Computed values

compound, case, functional, remark, d_min(Cl_ads-Ti_surf) [Å]
"atomic Cl adsorbed on TiN(111), with a full layer of O in the places of the next N, and H on one O in three", coverage of 1.08 nm⁻², r²SCAN+rVV10, an idealized termination; a bond of the surface opens, 2.22